First-principles data

DFT-r2SCAN predicts that a Ga atom (bonded to 4 O; 3.61 Å from the defect) at interstitial H (charge -1; as H on metal; nearest metals In at 1.7 Å, Zn at 2.5 Å, Ga at 2.7 Å, Ga at 2.7 Å and Ga at 3.6 Å) in amorphous InGaZnO4 (cooled at 3 K/ps) (remark: not checked against measurements; a learned potential made the glass; usually not the lowest form at this charge; includes a lasting rearrangement of the glass; without the cell's charged background, about 0.2 eV higher per unit of positive charge; with the core hole its sign may differ) has an initial-state Ga 1s core-level shift (CLS) from the mean Ga binding energy in the defect-free film of -0.18 eV and an initial-state ΔBE(Ga 1s) vs. the same atom without the defect of -0.05 eV.